crystal; symmetry; system; functional; result; measured
As1 B1 Ga3 P3; Amm2; -; r2SCAN; theoretical smallest valence-to-conduction band gap at the same k-point 1.191 eV; -
Au1 Ca1 O2; C2/m; on the lattice of SrAuO2; HSE06; theoretical smallest valence-to-conduction band gap at the same k-point 2.646 eV; -
MgSnBr6; R-3; -; evGW@r²SCAN; theoretical smallest valence-to-conduction band gap at the same k-point 3.508 eV; -
Cd1 Cs1 K1 O2; C2/m; -; rVV10; theoretical smallest valence-to-conduction band gap at the same k-point 1.077 eV; -
BaAuF5; P-1; -; HSE06; theoretical smallest valence-to-conduction band gap at the same k-point 3.593 eV; -
Be1 Hg3 S2 Se2; Fmm2; -1% biaxial strain in the (001) plane; HSE06; "theoretical smallest valence-to-conduction band gap at the same k-point 1.023 eV; strain-induced change in total energy 1.014 meV atom⁻¹; average in-plane stress (tensile positive) -0.685 GPa"; -
In5Al2P4As3; R3m; -; WC; theoretical smallest valence-to-conduction band gap at the same k-point 0.520 eV; -
Mg4 N6 Nb1 Ta1; Cm; at 5 GPa; HSE06; theoretical smallest valence-to-conduction band gap at the same k-point 2.853 eV; -
Al2 S1 Te2; Imm2; on the lattice of Ga2STe2; r2SCAN; theoretical smallest valence-to-conduction band gap at the same k-point 2.900 eV; -
Al1 B2 In1 N4; Pm; on the lattice of GaAlB2N4; HSE06; theoretical smallest valence-to-conduction band gap at the same k-point 4.080 eV; -
Hg1 Mg2 O5 Zn2; R3m; -; HSEsol; theoretical smallest valence-to-conduction band gap at the same k-point 1.112 eV; -
B2 Ba1 O3 S3 Zr1; P1; -; PBE0-1/3; "theoretical smallest valence-to-conduction band gap at the same k-point 4.896 eV; polycrystalline shear modulus in the Voigt-Reuss-Hill approximation 28.74 GPa; modulus of elasticity (Hill average) 73.32 GPa; Poisson's ratio from the Hill-averaged bulk and shear moduli 0.276; longitudinal acoustic velocity (polycrystalline average) 5.019 km s⁻¹; isotropic aggregate V_S 2.794 km s⁻¹"; -
Cs2SnSe3; Cmcm; -; r2SCAN; theoretical smallest valence-to-conduction band gap at the same k-point 0.971 eV; -
γ-InSe; R3m; +3% uniaxial strain along [1-100]; HSE06+D3(BJ); theoretical smallest valence-to-conduction band gap at the same k-point 0.909 eV; unstrained InSe (rhombohedral, R3m): smallest direct gap = 1.35 eV
Sr3BeN2O; P4/mmm; -; DD-r²SCANH; theoretical smallest valence-to-conduction band gap at the same k-point 2.724 eV; -
Hf3 Pt2 S1 Se9; P3m1; on the lattice of Hf3Zr2SSe9; HSE06; theoretical smallest valence-to-conduction band gap at the same k-point 1.732 eV; -